the gas-phase silylation TaH3Cp2 + Si2H6 → TaH2(SiH3)Cp2 + SiH4 / transition-state theory with Eckart tunneling on PW6B95-D3(BJ)//ωB97X-D3(BJ) (remark: not checked against measurements) / log10 of the high-pressure-limit rate constant (cm³ molecule⁻¹ s⁻¹) at 100 °C -37.1 / log10 of the high-pressure-limit rate constant (cm³ molecule⁻¹ s⁻¹) at 200 °C -32.4 / log10 of the high-pressure-limit rate constant (cm³ molecule⁻¹ s⁻¹) at 300 °C -29.3 / log10 of the high-pressure-limit rate constant (cm³ molecule⁻¹ s⁻¹) at 400 °C -27.1
the gas-phase ligand exchange WH2Cp2 + Al(C2H5)3 → WH(C2H5)Cp2 + AlH(C2H5)2 / transition-state theory with Eckart tunneling on r2SCAN-D4//ωB97X-D3(BJ) (remark: not checked against measurements) / log10 of the high-pressure-limit rate constant (cm³ molecule⁻¹ s⁻¹) at 100 °C -36.6 / log10 of the high-pressure-limit rate constant (cm³ molecule⁻¹ s⁻¹) at 200 °C -32.3 / log10 of the high-pressure-limit rate constant (cm³ molecule⁻¹ s⁻¹) at 300 °C -29.4 / log10 of the high-pressure-limit rate constant (cm³ molecule⁻¹ s⁻¹) at 400 °C -27.4
gas-phase reaction Ru(C2H5)Cp(CO)2 + C6H5OH → Ru(OC6H5)Cp(CO)2 + C2H6, second reactant: a molecular model of a phenolic hydroxyl; surface modeled: an oxidised carbon mask, or a resist / transition-state theory with Eckart tunneling on r2SCAN-D4//ωB97X-D3(BJ) (remark: not checked against measurements) / log10 of the high-pressure-limit rate constant (cm³ molecule⁻¹ s⁻¹) at 100 °C -34.0 / log10 of the high-pressure-limit rate constant (cm³ molecule⁻¹ s⁻¹) at 200 °C -30.3 / log10 of the high-pressure-limit rate constant (cm³ molecule⁻¹ s⁻¹) at 300 °C -27.8 / log10 of the high-pressure-limit rate constant (cm³ molecule⁻¹ s⁻¹) at 400 °C -26.0
gas-phase ligand-exchange reaction VCl4 + SiH(CH3)3 → VHCl3 + SiCl(CH3)3 / transition-state theory with Eckart tunneling on PW6B95-D3(BJ)//ωB97X-D3(BJ) (remark: not checked against measurements) / log10 of the high-pressure-limit rate constant (cm³ molecule⁻¹ s⁻¹) at 100 °C -24.6 / log10 of the high-pressure-limit rate constant (cm³ molecule⁻¹ s⁻¹) at 200 °C -22.4 / log10 of the high-pressure-limit rate constant (cm³ molecule⁻¹ s⁻¹) at 300 °C -21.0 / log10 of the high-pressure-limit rate constant (cm³ molecule⁻¹ s⁻¹) at 400 °C -20.0